Compound, Symmetry, Theory, ΔHf [eV per atom]
Lu2HgS4, No. 2, DFT-r2SCAN, -1.70